When Ba2Rh3PtSb4 (space group P-4m2, No. 115) is calculated with r²SCAN, the density of states at the Fermi level is 0.55 per eV per atom.